PBEsol gives Ni2Ga3 (space group P-3m1, #164) (biaxially strained by +2% in the (0001) plane, cell otherwise fixed) a phonon-limited resistivity at 300 K of 8.6 μΩ cm.
r2SCAN gives RhAl3 (space group Pm-3m) a phonon-limited resistivity at 300 K of 12.0 μΩ cm.
PBEsol predicts that TiTaRhAl (space group P4mm) has a phonon-limited resistivity at 300 K of 41.2 μΩ cm.
PBEsol gives Cu3AsS4 (space group I-42m, #121) (lattice fixed to that of Cu3SbS4) (remark: doubtful) a phonon-limited resistivity at 300 K of 91.6 μΩ cm.